F₆PbZr (space group No. 67), element: F, temperature: 800, vacancies: 0 by PET-MAD, by classical dynamics => activation energy for F diffusion in the perfect crystal from MD with a universal potential 1.85 eV
Ba3AlGeF5 (space group R-3m), element: F, temperature: 800, vacancies: 0 by PET-MAD, by classical dynamics => activation energy for F diffusion in the perfect crystal from MD with a universal potential 1.04 eV